Simulation summary

We ran r2SCAN+rVV10 with HSE06 band edges on the BaTe(100) [Fm-3m]/Sm2O2S(0001) [P-3m1] heterointerface (remark: 4f levels left out) and found that its valence offset (film less substrate) is 1.52 eV and its conduction offset (film less substrate) is -0.37 eV. We ran r2SCAN+rVV10 with HSE06 band edges on the SrO(100) [Fm-3m]/MoTe2(0001) [P6_3/mmc] heterointerface and found that its valence offset (film less substrate) is -0.15 eV and its conduction offset (film less substrate) is 3.42 eV. We ran r2SCAN+rVV10 with HSE06 band edges on the Ba2TiO4(010) [P2_1/c]/AlGaN2(010) [Pmc2_1] [wurtzite (10-10)] heterointerface and found that its valence offset (film less substrate) is 0.08 eV and its conduction offset (film less substrate) is 1.46 eV. When the CaSnO3(010) [Pnma]/CaMg2Sb2(0001) [P-3m1] heterointerface is calculated with r2SCAN+rVV10 with HSE06 band edges, the valence offset (film less substrate) is -3.53 eV and the conduction offset (film less substrate) is -0.50 eV. When the GdVO4(110) [I4_1/amd]/GaN(10-10) [P6_3mc] heterointerface is calculated with r2SCAN+rVV10 with HSE06 band edges (remark: 4f levels left out), the valence offset (film less substrate) is -2.62 eV and the conduction offset (film less substrate) is -1.36 eV. When the BiOCl(001) [P4/nmm]/La2Sn2O7(100) [Fd-3m] heterointerface is calculated with r2SCAN+rVV10 with HSE06 band edges, the valence offset (film less substrate) is -0.69 eV. When the BaSnO3(100) [Pm-3m]/Al4C3(0001) [R-3m] heterointerface is calculated with r2SCAN+rVV10 with HSE06 band edges, the valence offset (film less substrate) is -2.70 eV and the conduction offset (film less substrate) is -2.26 eV. When C2/c Y2SiO5(10-1) on I41/amd ScVO4(100) is calculated with r2SCAN+rVV10 with HSE06 band edges, the valence offset (film less substrate) is 0.45 eV and the conduction offset (film less substrate) is 2.87 eV. In the lab, the interface of CdS with CuInSe2 shows a valence band offset of 0.8 eV (CuInSe2's edge is the higher, polycrystal, Cu-poor CuInSe2 film surface, chemical bath deposited CdS with S/Se intermixing, photoelectron spectroscopy) and a conduction band offset of 0.31 eV (in size, (001) face, CdS on decapped CuInSe2(001), photoemission). We ran r2SCAN+rVV10 with dielectric-dependent hybrid r2SCAN band edges on the CdS(10-10) [P6_3mc]/CuInSe2(101) [I-42d] heterointerface (remark: this method missed its lab check) and found that its valence offset (film less substrate) is -1.66 eV and its conduction offset (film less substrate) is 0.27 eV. When the BaSiN2(010) [Cmce]/AlSb(110) [F-43m] heterointerface is calculated with r2SCAN+rVV10 with HSE06 band edges, the valence offset (film less substrate) is 0.57 eV and the conduction offset (film less substrate) is 3.15 eV. When the HfZrO4(001) [P2_1] [ferroelectric hafnia (100)]/LiCl(100) [Fm-3m] heterointerface is calculated with r2SCAN+rVV10 with HSE06 band edges, the valence offset (film less substrate) is 0.11 eV and the conduction offset (film less substrate) is -2.06 eV. We ran HSE06 on the MgGeAs2(110) [I-42d]/CdSiAs2(110) [I-42d] heterointerface (remark: not checked against measurements) and found that its valence offset (film less substrate) is -0.10 eV and its conduction offset (film less substrate) is -0.04 eV. We ran r2SCAN+rVV10 with HSE06 band edges on the SeO2(100) [P4_2/mbc]/SiO2(101) [P4_12_12] heterointerface and found that its valence offset (film less substrate) is 1.38 eV and its conduction offset (film less substrate) is -1.16 eV. We ran r2SCAN+rVV10 with HSE06 band edges on the Ca2SnO4(010) [Pbam]/BaO(100) [Fm-3m] heterointerface and found that its valence offset (film less substrate) is -1.32 eV and its conduction offset (film less substrate) is -0.07 eV. We ran r2SCAN+rVV10 with HSE06 band edges on R-3 CaPtF6(01-12) on P-3m1 Ba3MgNb2O9(0001) and found that its valence offset (film less substrate) is -2.64 eV and its conduction offset (film less substrate) is -2.25 eV. We ran r2SCAN+rVV10 with HSE06 band edges on the CuAlS2(103) [I-42d]/Na3Sb(10-10) [P6_3/mmc] heterointerface and found that its valence offset (film less substrate) is -1.66 eV and its conduction offset (film less substrate) is 0.58 eV.